the reaction Ru(CH2CHCHCH)(PhEt)* → Ru(PhEt)* + CH2CHCHCH* on Ru(10-15), PhEt: ethylbenzene / rev-vdW-DF2 / Ru-C bond length in the transition state (breaking bond): 2.49 angstrom / ν_imag of the transition state (magnitude, slab frozen): 235 cm⁻¹ / Bader charge on the adsorbate in the transition state (net): -0.74 e / ZPE correction to the forward barrier: -0.04 eV